| formula | space group | functional | result |
|---|---|---|---|
| SrTaN2 | R-3m | DFT (r2SCAN) | ρ 9.35 g/cc; decomposition energy ΔEd (compound minus competing phases) 144 meV per atom; E_coh 6.05 eV per atom; N(EF) 0.34 per eV per atom |
| Cs-Zn-Tl-Sn compound Cs6ZnTl6Sn6 | R-3, no. 148 | DFT (PBEsol) | ρ 6.17 g/cc; decomposition energy ΔEd (compound minus competing phases) 13 meV per atom |
| Ca3LaIr | P4/mmm | DFT (PBEsol) | ρ 4.25 g/cc; decomposition energy ΔEd (compound minus competing phases) 38 meV per atom; N(EF) 0.66 per eV per atom |
| Bi2NOF11 | P1, no. 1 | r2SCAN+rVV10 | ρ 5.29 g/cc; decomposition energy ΔEd (compound minus competing phases) 2 meV per atom; E_coh 3.24 eV per atom |
| Be5Al6O14 | P21 | DFT (r2SCAN) | ρ 3.58 g/cc; decomposition energy ΔEd (compound minus competing phases) 83 meV per atom; E_coh 6.32 eV per atom |
| NbVTe2Cl6O2F8 | Cm, no. 8 | r2SCAN+rVV10 | ρ 3.49 g/cc; decomposition energy ΔEd (compound minus competing phases) 34 meV per atom; E_coh 3.96 eV per atom |
| ZrTc4Ge3 (zirconium technetium germanide) | Im-3m, no. 229 | DFT (r2SCAN) | ρ 9.87 g/cc; decomposition energy ΔEd (compound minus competing phases) 202 meV per atom; E_coh 5.48 eV per atom; N(EF) 0.73 per eV per atom |
| ordered Sc0.5Al0.5N | P3m1, no. 156 | DFT (r2SCAN) | ρ 3.68 g/cc; decomposition energy ΔEd (compound minus competing phases) 216 meV per atom; E_coh 5.99 eV per atom |
| ThPt2CdBi2 | I-42d | r2SCAN+rVV10 | ρ 12.53 g/cc; decomposition energy ΔEd (compound minus competing phases) 99 meV per atom; E_coh 4.80 eV per atom; N(EF) 0.13 per eV per atom |
| Ti3GaC (titanium gallium carbide) | Pm-3m, no. 221 | DFT (r2SCAN) | ρ 5.25 g/cc; decomposition energy ΔEd (compound minus competing phases) 54 meV per atom; E_coh 5.61 eV per atom; N(EF) 0.56 per eV per atom |
| ThPa2Te3 (thorium protactinium telluride) | Cmcm, no. 63 | vdW-DF-cx | ρ 10.95 g/cc; decomposition energy ΔEd (compound minus competing phases) 153 meV per atom; N(EF) 1.93 per eV per atom |
| Tl2ReTcSe4 (thallium rhenium technetium selenide) | R-3, no. 148 | r2SCAN+rVV10 | ρ 8.34 g/cc; decomposition energy ΔEd (compound minus competing phases) 15 meV per atom; E_coh 4.27 eV per atom |